Calculated properties

[DFT-LDA] Bi₂Se₃ (bismuth triselenide) (Pnma), at a pressure of 1.5 GPa: electron effective mass m* = 0.35 m_0; vs observed: Bi2Se3 (trigonal, R-3m) at ambient pressure: electron mass = 0.15 m_e (density-of-states)
[r2SCAN meta-GGA] hexagonal niobium diboride: unit cell dimension a = 3.101 angstrom, lattice constant c = 3.323 angstrom, crystal density = 6.871 g/cm3, mean nearest-neighbour distance = 2.008 angstrom, shortest B–X distance (X in the first shell) = 1.791 angstrom, maximum first-shell bond length around boron = 1.791 angstrom; vs observed: a = 3.086, c = 3.306 Å (AlB2 type, X-ray diffraction), density = 6.8 g/cm³ (hexagonal, 298 K)
[GLLB-SC] B₃As₂Sb (Imm2), in the unit cell of B₃P₂Sb: calculated bandgap = 1.10 eV
[DFT (PBEsol)] Ga₃AlSb₄ (Cm), biaxially strained by +2.4% in the (001) plane: E(ε) − E(0) = 9.181 meV atom⁻¹, average in-plane normal stress (+ tensile, − compressive) = 2.119 GPa
[MEAM (force field)] NiCu (P6̄m2): V/N = 11.4 Å³/atom
[r2SCAN meta-GGA] SnGe3Se4 (Pm), -1% uniaxial strain along [100] (remark: doubtful): hole conductivity effective mass (directional harmonic mean) = 0.371 m_0
[CHGNet 0.3.0 (machine-learned potential)] A-type Lu2O3 (P-3m1): single-crystal elastic constant C11 = 257.7 GPa, single-crystal elastic constant C12 = 173.6 GPa, single-crystal elastic constant C13 = 140.3 GPa, single-crystal elastic constant C33 = 175.4 GPa, single-crystal elastic constant C44 = 66.21 GPa
[DFT (PBEsol)] In₃PAs₂ (Pmm2), biaxially strained by -2% in the (001) plane: V/N = 26.7 Å³/atom
[rigid-ion Morse (force field)] cassiterite (stannic oxide): lowest optical phonon frequency at Γ (imaginary shown as negative) = 171.5 cm^-1
[DFT (PBEsol)] CaMnF4 (I4/mcm), +2.4% biaxial strain in the (001) plane: maximum atom-resolved spin moment = 4.547 Bohr magnetons
[DFT (PBEsol)] NaSbO2 (P4mm) (remark: doubtful): direction-averaged optical dielectric constant = 6.775, isotropically averaged refractive index n(λ → ∞) = 2.603
[HSE06@PBE] La2O3 (P-3m1), on the lattice of Y2O3: calculated bandgap = 5.21 eV; vs observed: unstrained La2O3 (hexagonal, P-3m1): band gap = 5.8 eV
[DFT (PBEsol)] Hf₃ZrO₈ (P4̄m2), biaxially strained by -0.8% in the (100) plane: V/N = 10.8 Å³/atom
[DFT (PBEsol)] Cr₃ZrCN₃ (P3m1): crystal density = 6.950 g/cm3, mean nearest-neighbour distance = 2.041 angstrom, unit cell dimension a = 2.789 angstrom, lattice constant c = 10.68 angstrom, average nearest-neighbor distance at the 6-coordinate Zr site = 2.303 angstrom
[SCAN] CsMn₂P₂ (I4/mmm) (remark: doubtful: it includes the strain energy of another functional's geometry): enthalpy of formation = -0.52 eV per atom
[WC] FeCoPd (P3m1): calculated bandgap = 0.00 eV